Calculated properties

Calculations on tetragonal NiPt₂Mg (space group I4/mmm, no. 139) with GGA-PBEsol yield a longitudinal speed of sound in a polycrystal of 4.536 km/s, a transverse speed of sound in a polycrystal of 2.336 km/s and an elastic Debye temperature of 323.0 K.
Calculations on Hf-site Zr in orthorhombic Al₃Ti₂Hf₂ (space group Cmmm, no. 65) (substitution level 1/8) with GAM yield a density of states within about 0.4 eV of the Fermi level of 0.600 states/eV per atom.
With HSE, we obtain for tetragonal ordered GaP₀.₈As₀.₂ (space group I-4m2, no. 119) an energy of formation of -0.50 eV/atom.
With r²SCAN, we obtain for neutral interstitial N in tetragonal Cr₂WTa (space group P4/mmm, no. 123) (periodic cell with 32 atoms) a density of states within about 0.4 eV of the Fermi level of 0.600 states/eV per atom.
Calculations on a (001)-oriented surface of monoclinic RuMgO₄ (space group P2/c, no. 13) (7.6-Å-thick slab) with AM05 yield a surface energy of 1.18 J/m2.
With PET-OMAD-S (machine-learned potential), we obtain for a (11-20)-oriented surface of rhombohedral AlZnPdBa (space group R3m, no. 160) (4.4-Å-thick slab) a surface energy of 0.89 J/m2.
With r2SCAN+D4, we obtain for monoclinic ordered AlP₀.₄As₀.₆ (space group C2, no. 5) a volume of 21.7 Å³/atom.
Calculations on rhombohedral Co₄MnTe₆ (space group R-3, no. 148) with r²SCAN (remark: not the ground state; doubtful) yield a volume of 20.6 Å³/atom.
Calculations on a (100) film of Zr2Ni2Sb (about 10 Å thick (on the ordered crystal's own axes), with Co for the outermost Ni) with GGA-PBEsol yield a mean distance to the nearest neighbour of 2.539 Å, a height between the outermost atoms of 8.756 Å and a distance from a replaced site to the nearest atom of the rest of the film of 2.366 Å.
With vdW-DF-cx, we obtain for Ca2PdH4 (space group I4/mmm) a mean electron mass of 0.24 m_e.
With TASK, we obtain for Co2ZnAl3 (space group P4/mmm) a net moment of 0.19 μB/atom.
With HSE06+D3(BJ), we obtain for a neutral S antisite on the Se site (site 1 of 3) in triclinic ordered GaSe₀.₃₇₅S₀.₆₂₅ (space group P1, no. 1) (supercell size: 32 atoms, reference: pure elements) (remark: doubtful: it includes the strain energy of another functional's geometry) a defect formation energy of -0.37 eV.
With r²SCAN, we obtain for the neutral Sr vacancy in tetragonal SrGeN₂ (space group I-42d, no. 122) (periodic cell with 32 atoms) a net spin moment of the cell of 2 μB and a largest spin moment on one atom of 0.120 μB.
Calculations on triclinic V₃NbO₁₀ (space group P1, no. 1) with PET-OMAD-S (machine-learned potential) (remark: doubtful: the cell and its end members may not have kept one structure) yield an energy of mixing from Nb2O5 and V2O5 in the C2/m structure of 21.47 meV/atom.
Calculations on a (100)-oriented surface of orthorhombic HgBeS₂ (space group Pmn2₁, no. 31) (7.4-Å-thick slab) with GGA-PBEsol yield a calculated smallest direct gap of 2.053 eV.
Calculations on the neutral S vacancy in trigonal Cd₂PbSTe₂ (space group P3m1, no. 156) (periodic cell with 24 atoms) with DD-PBE0 yield a calculated widest gap near the Fermi level of 0.865 eV and a calculated gap between filled and empty levels of 0.865 eV.
With BEEF-vdW, we obtain for the (0001) surface of EuOF (space group R-3m) (6.4 Å film) (remark: doubtful: it includes the strain energy of another functional's geometry) a surface energy of 0.81 J/m2.
Calculations on tetragonal CuPdHf₂ (space group P4/mmm, no. 123) with PET-MAD-S 1.6 (machine-learned potential) yield an energy of formation of -0.34 eV/atom.
Calculations on a (100)-oriented surface of trirutile VTa₂O₆ (9.5-Å-thick slab) with sX-LDA (remark: not the ground state) yield a calculated band gap of 1.59 eV.
With vdW-DF2, we obtain for the neutral Al vacancy (site 1 of 5) in trigonal Al₅In₃N₆P₂ (space group P3m1, no. 156) (supercell size: 64 atoms, reference: pure elements) (remark: doubtful: it includes the strain energy of another functional's geometry) a defect formation energy of 5.12 eV.
Calculations on AgVO3 (space group P1) with r²SCAN yield a lattice constant a of 3.553 Å, a lattice constant b of 8.012 Å and a lattice constant c of 9.222 Å.
Calculations on Pt substituting for Ni in NiAg2CuO4 (space group P2/m) (1 in 4) with GGA-PBEsol yield a density of states within about 0.4 eV of the Fermi level of 0.502 states/eV per atom, a spin polarisation near the Fermi level of -14.96 %, a net spin moment of the cell of 2.696 μB and a largest spin moment on one atom of 0.453 μB.
With HSE, we obtain for TaPd7 (space group C2/m) a density of states within about 0.4 eV of the Fermi level of 0.306 states/eV per atom.
With GGA-PBEsol, we obtain for neutral interstitial H in orthorhombic Hf₄BN₂ (space group Cmcm, no. 63) (supercell size: 42 atoms, reference: pure elements) a defect formation energy of -0.77 eV.
Calculations on S substituting for F (site 1 of 3) in MgAu2F8 (space group C2/m) (1 in 24) with rVV10 yield a substitution energy of 3.41 eV.
With r²SCAN, we obtain for a neutral Ti antisite on the vanadium site (site 2 of 2) in rhombohedral V₂TaTiO₆ (space group R3, no. 146) (periodic cell with 40 atoms) (remark: doubtful) a density of states within about 0.4 eV of the Fermi level of 0.305 states/eV per atom, a spin polarisation near the Fermi level of -36.52 %, a net spin moment of the cell of 15 μB and a largest spin moment on one atom of 2.164 μB.
Calculations on a (110)-oriented surface of orthorhombic Ag₃Au₄ (space group Immm, no. 71) (11.7-Å-thick slab) with HSE yield a work function of 4.77 eV.
Calculations on a neutral Pb antisite on the I site (site 1 of 3) in triclinic Pb₄AsI₅ (space group P-1, no. 2) (periodic cell with 30 atoms) with HSE yield a calculated gap between filled and empty levels of 0.000 eV.
With HSE, we obtain for a (110)-oriented surface of tetragonal Sn₂Pb₃SeTe₄ (space group I4/mmm, no. 139) (12.6-Å-thick slab) an ionization energy of 4.38 eV.
With PET-OMAD-S (machine-learned potential), we obtain for orthorhombic Ga₂Zn₃AlCu₁₀ (space group Amm2, no. 38) a volume of 12.2 Å³/atom.
Calculations on the neutral Cl vacancy in a sheet of PdCl₂ (palladous chloride) (periodic cell with 36 atoms) with HISS yield an electron affinity of 5.12 eV.
With GGA-PBEsol, we obtain for tetragonal SnAg₂BeTe₄ (space group I-4, no. 82) a mean electron mass of 0.18 m_e.